First-principles data

According to r²SCAN+rVV10 shifted to the HSE06 gap, C16H24N6O6S2 in P-1 has an index of refraction at 589 nm for light polarized 33° from the c-axis of 1.56, an index of refraction at 39° to the a-axis for a wavelength of 589 nm of 1.78 and a 589 nm refractive index along an indicatrix axis inclined at 39° to b of 1.85.